First-principles data

ZnHg5S6 (Pm, #6) (using the CdHg5S6 cell parameters) was studied in HSE03, where its calculated band gap equals 0.41 eV. Within DFT (LDA), W3VS8 (P-6m2, #187) is found to have a density of states within about 0.4 eV of the Fermi level of 0.209 states/eV per atom and a largest spin moment on one atom of 0.002 μB. Ti8N5 (P-4m2) was studied in AM05, where its density of states within about 0.4 eV of the Fermi level equals 0.559 states/eV per atom. PdCuAl4 (P4/mmm, #123) was studied in DFT-PBE, where its density equals 4.500 g/cm³, its mean distance to the nearest neighbour equals 2.541 Å, its lattice constant a equals 4.221 Å, its lattice constant c equals 5.756 Å and its mean distance from the Pd site to its 8 nearest neighbours equals 2.575 Å.